According to DFT (r2SCAN), P on N's site next to interstitial H in wurtzite GaN (space group P63mc) (net spin 1 μB at charge 0 and 0 μB at charge -1, in a metastable form at charge 0) (remark: one charge is never the lowest (negative U); such values missed their lab check) has an emission FWHM at 0 K for hole capture in charge state -1 of 0.34 eV. According to DD-r2SCAN, Ag_{Zn} in sphalerite ZnSe (net spin moment: 1 μB for charge 0, 0 μB for charge -1) (remark: such values missed their lab check) has an emission FWHM at 0 K for electron capture in charge state 0 of 0.14 eV and an emission FWHM at 0 K for hole capture in charge state -1 of 0.13 eV. According to DFT (r2SCAN), interstitial C next to interstitial O in 4H-SiC (space group P63mc) (net spin 0 μB at charge +2 and 1 μB at charge +1) (remark: such values missed their lab check) has an emission FWHM at 0 K for electron capture in charge state +2 of 0.42 eV. According to DD-r2SCAN, the Ca_{Ga}-V_{Ga} associate in β-Ga2O3 (4-fold O-coordinated Ga site (mean distance 1.84 Å) and 6-fold O-coordinated Ga site (mean distance 2.00 Å), total magnetic moment 2 μB for q = 0 and 1 μB for q = -1) (remark: the same atoms are lower as another defect; the host also self-traps holes; such values missed their lab check) has an emission FWHM at 0 K for hole capture in charge state -1 of 0.54 eV. At the HISS level, Tc on Zr's site in monoclinic ZrO2 (space group P21/c) (net spin 2 μB at charge -3 and 1 μB at charge -4, in a metastable form at charge -4) (remark: one charge is never the lowest (negative U); the spin is unsure; a lower electronic state was found; one charge would lose its carrier to a band; the host also self-traps holes; such values missed their lab check) shows an emission FWHM at 0 K for hole capture in charge state -4 of 0.50 eV. According to hybrid DFT (HSE06), the Sn_{Zn}-H_{i} associate in wurtzite ZnO (space group P63mc) (net spin moment: 1 μB for charge +2, 0 μB for charge +1) (remark: one charge is never the lowest (negative U); the pair isn't bound at some charges; such values missed their lab check) has an emission FWHM at 0 K for electron capture in charge state +2 of 0.41 eV. According to hybrid DFT (HSE06), interstitial Fe in α-Al2O3 (space group R-3c) (net spin 0 μB at charge +2 and 1 μB at charge +1, in a metastable form at charge +1) (remark: the spin is unsure; a lower electronic state was found; such values missed their lab check) has an emission FWHM at 0 K for electron capture in charge state +2 of 0.86 eV and an emission FWHM at 0 K for hole capture in charge state +1 of 0.85 eV. At the DFT (r2SCAN) level, the Bi_{Si}-Cl_{i} associate in diamond cubic Si (space group Fd-3m) (net spin moment: 1 μB for charge +1, 0 μB for charge 0) (remark: it has rearranged away from the named sites; one charge is never the lowest (negative U); the pair isn't bound at some charges; such values missed their lab check) shows an emission FWHM at 0 K for electron capture in charge state +1 of 0.06 eV and an emission FWHM at 0 K for hole capture in charge state 0 of 0.06 eV.